We ran r2SCAN+rVV10 on Ba3TeSe2 [No. 164] and found that its rms displacement of Ba along c at 298 K is 0.106 Å, its u_rms of Ba perpendicular to c at 298 K is 0.104 Å, its rms displacement of Te along c at 298 K is 0.105 Å, its u_rms of Te perpendicular to c at 298 K is 0.108 Å, its rms displacement of Se along c at 298 K is 0.109 Å and its u_rms of Se perpendicular to c at 298 K is 0.106 Å.

We ran r2SCAN meta-GGA on Ca10(AsO4)6Se [No. 147] and found that its rms displacement of Se along c at 298 K is 0.120 Å and its u_rms of Se perpendicular to c at 298 K is 0.096 Å.

When MnInCrS4 [Imma] is calculated with r2SCAN meta-GGA, the u_rms(Cr) along a at 298 K is 0.078 Å, the root-mean-square displacement of chromium atoms along b at 298 K is 0.082 Å, the rms displacement of Cr along c at 298 K is 0.079 Å, the u_rms(S) along a at 298 K is 0.087 Å, the root-mean-square displacement of sulfur atoms along b at 298 K is 0.089 Å and the rms displacement of S along c at 298 K is 0.087 Å.

When barbosalite (Fe3(PO4)2(OH)2) is calculated with r2SCAN+U, the u_rms(Fe) along a at 298 K is 0.073 Å, the root-mean-square displacement of iron atoms along b at 298 K is 0.076 Å, the rms displacement of Fe along c at 298 K is 0.076 Å, the u_rms(H) along a at 298 K is 0.147 Å, the root-mean-square displacement of hydrogen atoms along b at 298 K is 0.162 Å and the rms displacement of H along c at 298 K is 0.145 Å.